Simulation summary

When a V(F)^{0} center in tetragonal SrAgTeF (P4/nmm) (F-rich) is calculated with r2SCAN, the defect formation energy is 6.6 eV. We ran r2SCAN on a (001)-oriented tetragonal DyPt2Ge2 surface (P4/nmm) (outermost layer Dy, subsurface Ge) and found that its work function is 2.5 eV. When the (001) surface of Sc2V4O9 (P2/c) (ending in V over 3 O and Sc) is calculated with r²SCAN+U, the outer atoms move out from slab middle (V) is -0.55 Å. We ran HSE06 on a (100)-oriented monoclinic PbS3 surface (P21/m) (outermost layer Pb, subsurface S, from the bulk band edges) and found that its electron affinity is 4.3 eV. When the (100) surface of Sr6ScRu2O12 (C2/m) (ending in half a plane of O over O) is calculated with r2SCAN, the work function is 3.4 eV. We ran r²SCAN+rVV10 with HSE06 band edges on Ga on Ge's site in β-GeSe2 (P21/c) (site 4e at 0.33 0.69 0.23, in the growth that favours it most) and found that its formation energy with Fermi level at valence band top (charge +1) is 0.70 eV, its formation energy with Fermi level at valence band top (charge 0) is 0.87 eV and its formation energy with Fermi level at valence band top (charge -1) is 1.49 eV. When the (001) surface of Ca4IrGa3 (Pmm2) (ending in Ca over Ga and Ir and, on the other side, ending in Ca over Ga and Ga) is calculated with r2SCAN, the mean surface energy is 0.49 J/m² and the mean tensile surface stress averaged over directions is 0.3 N/m. When O vacancy in BaAl2O4 (P6322) (site 2c at 1/3 2/3 0.25, in the growth that favours it most) is calculated with r²SCAN with HSE06 band edges (remark: further charges may be stable; The perfect crystal gains by a distortion that a defect or a carrier set off in another calculation, so it is probably unstable at 0 K, and these numbers are for the undistorted form), the formation energy with Fermi level at valence band top (charge +2) is -5.09 eV, the formation energy with Fermi level at valence band top (charge +1) is -2.39 eV and the formation energy with Fermi level at valence band top (charge 0) is 0.85 eV. When F on S's site in AgCdInS3 (Cm) (site 2a at 0.5 0 0.25) is calculated with r²SCAN+rVV10 with HSE06 band edges, the transition level above valence band (+1/0) is 1.23 eV and the transition level below conduction band (+1/0) is 0.02 eV. We ran r2SCAN on a (110)-oriented orthorhombic Zn3Sn2O7 surface (Cmc21) (outermost layer O, subsurface Zn, from the bulk band edges) and found that its ionization potential is 7.6 eV. We ran r²SCAN+rVV10 on NbNiTe2 (Pmna) and found that its exfoliation energy is 24.6 meV/Å², its exfoliation energy is 77 meV/atom, its layer states at Fermi level is 0.69 per eV per atom, its layer work function is 4.57 eV and its layer thickness between outermost nuclei is 4.65 Å. When a F(O) center in triclinic Sr3Ga4O9 (P-1) (2i, frac. coords. 0.29 0.24 0.2, growth conditions minimizing the defect's E_form) is calculated with r²SCAN with HSE06 band edges, the formation energy with Fermi level in mid gap is -0.10 eV. We ran r2SCAN on a random alloy of Gd1.75La0.25CuO4 (I4/mmm) and found that its mean sizes of spin moments in atomic spheres (Gd) is 6.84 μB and its mean sizes of spin moments in atomic spheres (Cu) is 0.49 μB. We ran r2SCAN on a (111)-oriented Heusler Ni2NbSn surface (outermost layer half a layer of Sn, subsurface Ni) and found that its tensile surface stress averaged over directions is 3.3 N/m. In the lab, ZnTe (F-43m) shows an ionisation energy of 5.79 eV. We ran r²SCAN+rVV10 on the (100) surface of ZnTe (F-43m) (ending in half a plane of Zn over Te, from the bulk band edges) and found that its ionization potential is 5.2 eV. When monoclinic PbBr3 (C2/m) is calculated with r²SCAN+rVV10, the calculated band gap is 2.0 eV. When a (10-11)-oriented β-lanthanum scandium borate surface (outermost layer O, subsurface O and Sc, from the bulk band edges) is calculated with HSE06, the electron affinity is 1.4 eV. When a V(Zr)^{0} center in tetragonal ZrCuSi2 (P4/nmm) (Zr-rich) is calculated with r2SCAN, the unrelaxed formation energy is 5.19 eV and the change of net moment is 0.0 μB. We ran HSE06 on migration of the iron interstitial in La2O3 (lanthanum sesquioxide) (hexagonal, 1+ charge state, unpaired electrons: 3) (remark: this method missed its lab check) and found that its migration barrier (within the (0 0 1) plane) is 0.77 eV. We ran r2SCAN on a (110)-oriented filled skutterudite TbFe4P12 surface (outermost layer P, subsurface 2 P) and found that its work function is 4.8 eV. When a (10-10)-oriented hexagonal Ba3MgRu2O9 surface (P63/mmc) (outermost layer half a layer of Ba2Mg2, subsurface O) is calculated with r2SCAN, the moment within spheres of topmost atoms (Ru) is 1.39 μB. We ran HSE06 on a (10-10)-oriented trigonal SbB2O4F surface (P32) (outermost layer F, subsurface O and SbB, from the bulk band edges) and found that its electron affinity is 2.9 eV. When Ti(Hf)–Si(Hf) in o-hafnium(IV) oxide (Pca21) is calculated with HSE06, the net spin moment (charge +1) is 1 μB, the net spin moment (charge 0) is 0 μB and the net spin moment (charge -1) is 1 μB. We ran HSE06 on Te(Si)–Bi(Si) in Si (elemental silicon) and found that its metastable transition level above valence band (+3/+2) is 0.16 eV, its metastable transition level below conduction band (+3/+2) is 0.98 eV, its metastable transition level above valence band (+2/+1) is 0.05 eV and its metastable transition level below conduction band (+2/+1) is 1.09 eV.